Computed values

brannerite-type MgO$_{6}$V$_{2}$ / r2SCAN+rVV10 / calculated direct band gap 2.92 eV